Calculated properties

Task: estimate the PBEsol result for the tungsten tantalum carbide W₂Ta₂C₃ [C2/m] (remark: without LO-TO splitting).
Answer: highest zone-center phonon frequency 733 cm⁻¹

Q: What does HSE06 give for Rb₂BiSbO₄ [C2]?
A: The calculated smallest direct gap is 3.010 eV.

Task: estimate the r2SCAN result for Sn₂Ge₉Pb [P3m1].
Answer: calculated band gap 0.00 eV

Q: What does TPSS give for intermetallic ZrNbRe₂ [P4/mmm] (applied [100]–[001] shear of +3.38%)?
A: The density of states within about 0.2 eV of the Fermi level is 0.604 states/eV per atom and the mean Fermi velocity is 5.284 10⁵ m/s.